At the r2SCAN+rVV10 level, HfWMoC<sub>2</sub>N<sub>2</sub>H<sub>2</sub> (space group P3m1, #156) shows a computed band gap E<sub>g</sub> of 0.00 eV.

According to HSE06, CaCo2O4 (space group P2/m) has a computed band gap E<sub>g</sub> of 3.89 eV.